Computed values

Q: What does GGA-PBEsol give for the (010) facet of orthorhombic InGaAlAs3 [#44] (6.2 Å thin film)?
A: The surface energy σ is 0.72 J m⁻².